{"compound": "IrRhCdPb", "space_group": "F-43m", "method": "LDA", "lowest optical phonon at the zone centre (negative if imaginary) [cm⁻¹]": 117.4}
{"compound": "Ta4WRu3", "space_group": "P4/mmm", "method": "MACE-MPA-0 (machine-learned potential)", "lowest optical phonon at the zone centre (negative if imaginary) [cm⁻¹]": 51.44}
{"compound": "Ag3Sb", "space_group": "Pmmn", "method": "PBEsol", "lowest optical phonon at the zone centre (negative if imaginary) [cm⁻¹]": 52.28}
{"compound": "SrPdH6", "space_group": "R-3m", "method": "PBEsol", "lowest optical phonon at the zone centre (negative if imaginary) [cm⁻¹]": 92.68}
{"compound": "WVS3Se", "space_group": "P3m1", "system": "biaxial ε∥ = +1%, (0001) plane", "method": "rVV10", "lowest optical phonon at the zone centre (negative if imaginary) [cm⁻¹]": 27.32}
{"compound": "ZrPtZn", "space_group": "P-62m", "system": "on the lattice of ZrPtAl", "method": "HSE06", "lowest optical phonon at the zone centre (negative if imaginary) [cm⁻¹]": 91.08}
{"compound": "NbNi2Cu", "space_group": "P4/mmm", "method": "r²SCAN", "lowest optical phonon at the zone centre (negative if imaginary) [cm⁻¹]": -73.66}
{"compound": "Hf2InGa", "space_group": "P4/mmm", "method": "r²SCAN", "lowest optical phonon at the zone centre (negative if imaginary) [cm⁻¹]": 81.29}
{"compound": "Rh4TiAl5", "space_group": "P4/mmm", "method": "PET-OMat-S (machine-learned potential)", "lowest optical phonon at the zone centre (negative if imaginary) [cm⁻¹]": 72.31}
{"compound": "TiPt6Pd", "space_group": "P4/mmm", "system": "P = 10 GPa", "method": "EAM (force field)", "lowest optical phonon at the zone centre (negative if imaginary) [cm⁻¹]": 73.28}
{"compound": "HgGa4P4Se", "space_group": "R3m", "method": "r²SCAN", "lowest optical phonon at the zone centre (negative if imaginary) [cm⁻¹]": 23.64}
{"compound": "RbNa2Sc3S6", "space_group": "Cm", "system": "on the lattice of RbNa2Sc3Se6", "method": "r²SCAN", "remark": "doubtful: a control may not isolate what it is meant to, or may not be quite as described", "lowest optical phonon at the zone centre (negative if imaginary) [cm⁻¹]": 67.28}
{"compound": "BeZn2Te3", "space_group": "P3m1", "system": "at 1 GPa", "method": "HSEsol", "lowest optical phonon at the zone centre (negative if imaginary) [cm⁻¹]": 40.67}
{"compound": "SnZnS2", "space_group": "P63mc", "method": "optB88-vdW", "lowest optical phonon at the zone centre (negative if imaginary) [cm⁻¹]": 30.43}
{"compound": "Ca3AgAl3Sn2", "space_group": "P-62m", "method": "PBEsol", "lowest optical phonon at the zone centre (negative if imaginary) [cm⁻¹]": 76.50, "resistivity from phonons at 300 K (in the basal plane) [μΩ cm]": 32.80, "resistivity from phonons at 300 K (along c) [μΩ cm]": 31.86, "electron-phonon coupling constant λ": 0.267, "electrons' mean free path at 300 K [nm]": 11.31}
{"compound": "cubic diamond (C)", "system": "[001], [110] shear strain component = +2.25%", "method": "LDA", "lowest optical phonon at the zone centre (negative if imaginary) [cm⁻¹]": 1294, "mean electronic relative permittivity": 5.774, "long-wavelength refractive index (mean over directions)": 2.403, "measured": "unstrained C (diamond, Fd-3m): electronic permittivity 5.66 (square of optical refractive index), refractive index 2.419 (at 589 nm, yellow light)"}
{"compound": "YCu2Al3", "space_group": "P6/mmm", "method": "r²SCAN", "lowest optical phonon at the zone centre (negative if imaginary) [cm⁻¹]": 126.0}
{"compound": "VIr3", "space_group": "P63/mmc", "method": "PBEsol", "lowest optical phonon at the zone centre (negative if imaginary) [cm⁻¹]": 87.83}
{"compound": "Ta2O5", "space_group": "Pmmn", "system": "uniaxially strained by -3% along [010]", "method": "r²SCAN", "lowest optical phonon at the zone centre (negative if imaginary) [cm⁻¹]": 24.07, "mean lattice thermal conductivity at 300 K [W/(m K)]": 9.735, "mean lattice thermal conductivity at 300 K with a single isotope of each element [W/(m K)]": 9.741, "measured": "Ta2O5 (phase not stated): thermal conductivity 0.2 W/(m K) (thin film coating, photothermal displacement)"}
{"compound": "AgCa2Br5", "space_group": "C2/c", "method": "PBEsol", "lowest optical phonon at the zone centre (negative if imaginary) [cm⁻¹]": 15.66, "mean electronic relative permittivity": 4.384, "long-wavelength refractive index (mean over directions)": 2.094}
{"compound": "LaMnBiO6", "space_group": "P312", "method": "PBEsol", "remark": "not the ground state", "lowest optical phonon at the zone centre (negative if imaginary) [cm⁻¹]": 102.8}
{"compound": "In5PAs2Sb2", "space_group": "Imm2", "system": "[100], [001] shear strain component = +2.4%", "method": "PET-MAD-S 1.6 (machine-learned potential)", "lowest optical phonon at the zone centre (negative if imaginary) [cm⁻¹]": 39.96}
{"compound": "Fe2Pd4CuPt", "space_group": "Cmmm", "method": "EAM (force field)", "lowest optical phonon at the zone centre (negative if imaginary) [cm⁻¹]": 59.57}
{"compound": "TiTaMnNi", "space_group": "F-43m", "method": "MACE-MPA-0 (machine-learned potential)", "lowest optical phonon at the zone centre (negative if imaginary) [cm⁻¹]": 147.5}
{"compound": "Y6Zn3AlGa2", "space_group": "Immm", "system": "uniaxially strained by +2.4% along [001]", "method": "PET-OMat-S (machine-learned potential)", "lowest optical phonon at the zone centre (negative if imaginary) [cm⁻¹]": 58.74}
{"compound": "TiNbAu", "space_group": "P4/nmm", "system": "uniaxially strained by +2.4% along [100]", "method": "HSE06", "lowest optical phonon at the zone centre (negative if imaginary) [cm⁻¹]": 84.86}
{"compound": "Sn2SiGeO8", "space_group": "I-4m2", "method": "r²SCAN", "lowest optical phonon at the zone centre (negative if imaginary) [cm⁻¹]": 114.7, "mean electronic relative permittivity": 3.823, "long-wavelength refractive index (mean over directions)": 1.955, "birefringence (extraordinary less ordinary index)": 0.056}
{"compound": "NbCoIrSi2", "space_group": "I-4m2", "method": "PBEsol", "lowest optical phonon at the zone centre (negative if imaginary) [cm⁻¹]": 100.4}
{"compound": "MgNb2Ni3", "space_group": "P4/mmm", "system": "biaxial ε∥ = +0.8%, (001) plane", "method": "PET-OMAD-S (machine-learned potential)", "lowest optical phonon at the zone centre (negative if imaginary) [cm⁻¹]": 87.04}
{"compound": "Be2Mg2STe3", "space_group": "P-4m2", "method": "PBEsol", "lowest optical phonon at the zone centre (negative if imaginary) [cm⁻¹]": 28.97, "mean electronic relative permittivity": 6.404, "long-wavelength refractive index (mean over directions)": 2.531, "birefringence (extraordinary less ordinary index)": 0.008}
{"compound": "Rh3Ru", "space_group": "Pm-3m", "method": "optB86b-vdW", "lowest optical phonon at the zone centre (negative if imaginary) [cm⁻¹]": 174.3}
{"compound": "KSr2Ca3", "space_group": "P4/mmm", "method": "PET-MAD-S 1.6 (machine-learned potential)", "lowest optical phonon at the zone centre (negative if imaginary) [cm⁻¹]": 38.86}